First-principles data

[r2SCAN+U] Cs3WF7 in P4/mbm: hole mass parallel to the c-axis = 16 m₀
[r2SCAN+rVV10] trigonal Mo3Te4Se2 in No. 156: ab-plane hole mass = 0.86 m₀
[r2SCAN+rVV10] triclinic C13H12ClNO2 in No. 2: a-axis hole effective mass = 10 m₀
[r2SCAN+rVV10] orthorhombic Cs3AlSb2 in No. 72: a-axis hole effective mass = 0.55 m₀, hole mass parallel to the c-axis = 0.69 m₀, hole effective mass along b = 6.5 m₀
[r2SCAN+rVV10] trigonal BaCaMgCl6 in No. 163: ab-plane hole mass = 15 m₀, hole mass parallel to the c-axis = 2.6 m₀
[r2SCAN+rVV10] trigonal RbTlNpBr6 in No. 163: ab-plane hole mass = 15 m₀, hole mass parallel to the c-axis = 2.5 m₀
[r2SCAN] tetragonal SmAgS2 in No. 96: ab-plane hole mass = 1.4 m₀, hole mass parallel to the c-axis = 1.9 m₀
[r2SCAN+rVV10] orthorhombic Sr2GeTe4 in No. 40: a-axis hole effective mass = 0.75 m₀, hole effective mass along b = 0.96 m₀, hole mass parallel to the c-axis = 2.3 m₀
[r2SCAN+rVV10] orthorhombic rubidium tetraselenotungstate in No. 62: hole effective mass along b = 0.60 m₀, hole mass parallel to the c-axis = 2.1 m₀, a-axis hole effective mass = 4.1 m₀
[r2SCAN+rVV10] monoclinic Rb3La2AcTe6 in No. 12: hole effective mass along b = 0.63 m₀, a-axis hole effective mass = 0.63 m₀, hole effective mass perpendicular to the ab plane = 2.6 m₀
[r2SCAN+U] triclinic V2OF5 in No. 1: hole effective mass at 2° from the b axis = 5.5 m₀, effective hole mass along a direction 5° from the a axis = 23 m₀
[r2SCAN+rVV10] Sr4GeBr4 in C2/m: hole effective mass along b = 0.27 m₀, mh* (7° from a*) = 12 m₀, hole eff. mass (7° from c) = 20 m₀
[r2SCAN] orthorhombic lithium hexachloroiridate(IV) in No. 58: hole effective mass along b = 1.6 m₀, a-axis hole effective mass = 2.3 m₀, hole mass parallel to the c-axis = 23 m₀
[r2SCAN] Ga3V8Mo4S24 in P1: effective hole mass along a direction 9° from the a axis = 18 m₀, effective mass of holes at an angle of 8° to [1−11] = 38 m₀
[r2SCAN] orthorhombic Li2VO2(PO4) in No. 33: hole mass parallel to the c-axis = 5.2 m₀, hole effective mass along b = 9.5 m₀, a-axis hole effective mass = 16 m₀
[r2SCAN+rVV10] monoclinic Na3PaI2Cl6 in No. 12: mh* (17° from a*) = 9.3 m₀, hole effective mass along b = 17 m₀, hole eff. mass (17° from c) = 30 m₀
[r2SCAN+U] CoTiF6 in C2/m: hole effective mass at 20 degrees from the direction perpendicular to the ab plane = 8.8 m₀, hole effective mass along b = 17 m₀
[r2SCAN] tetragonal CuAuAl2Se4 in No. 121: ab-plane hole mass = 0.86 m₀, hole mass parallel to the c-axis = 0.83 m₀
[r2SCAN+rVV10] Hg3(BO3)2 in R-3c: ab-plane hole mass = 2.7 m₀, hole mass parallel to the c-axis = 6.3 m₀
[r2SCAN+U] Na3Co(NO2)6 in R-3: ab-plane hole mass = 3.0 m₀, hole mass parallel to the c-axis = 2.2 m₀
[r2SCAN] Na3TcO5 in P3121: hole mass parallel to the c-axis = 9.4 m₀
[r2SCAN+rVV10] 3R-molybdenum ditelluride in No. 160: ab-plane hole mass = 1.3 m₀, hole mass parallel to the c-axis = 1.9 m₀
[r2SCAN] orthorhombic CaGaF5 in No. 19: a-axis hole effective mass = 8.0 m₀, hole mass parallel to the c-axis = 26 m₀
[r2SCAN+rVV10] orthorhombic Cs2MnSiSe4 in No. 70: a-axis hole effective mass = 5.3 m₀, hole effective mass along b = 13 m₀, hole mass parallel to the c-axis = 21 m₀
[r2SCAN] monoclinic AcBeThN3 in No. 11: hole effective mass perpendicular to the ab plane = 0.65 m₀, hole effective mass along b = 0.66 m₀, a-axis hole effective mass = 1.7 m₀
[r2SCAN+rVV10] monoclinic C10H8N4O2 in No. 14: effective mass of holes at an angle of 11° to [10−1] = 2.1 m₀, effective mass of holes at an angle of 6° to [101] = 9.0 m₀
[r2SCAN] orthorhombic BaW2O6(TeO3) in No. 62: hole effective mass along b = 4.2 m₀, a-axis hole effective mass = 7.6 m₀, hole mass parallel to the c-axis = 8.8 m₀
[r2SCAN+rVV10] Si2HI in P21: hole effective mass along b = 0.24 m₀, hole effective mass along [101] = 1.4 m₀, effective mass of holes at an angle of 11° to [10−1] = 2.8 m₀
[r2SCAN+rVV10] monoclinic RbKCrS3 in No. 15: hole eff. mass (17° from c) = 1.4 m₀, mh* (17° from a*) = 4.3 m₀, hole effective mass along b = 28 m₀
[r2SCAN] triclinic Al11O15N in No. 1: mh* (11° from a*) = 1.4 m₀, hole eff. mass (32° from c) = 7.2 m₀, hole effective mass at 29° from the b axis = 50 m₀
[r2SCAN+rVV10] monoclinic Cs2ThTe3 in No. 12: effective mass of holes at an angle of 15° to [10−1] = 1.3 m₀, hole effective mass along b = 2.2 m₀, effective mass of holes at an angle of 10° to [101] = 4.2 m₀
[r2SCAN+U] CuNi2(PO4)2 in P-1: effective hole mass at 20 degrees from the direction perpendicular to the a–c plane = 6.0 m₀, effective hole mass along a direction 9° from the a axis = 9.8 m₀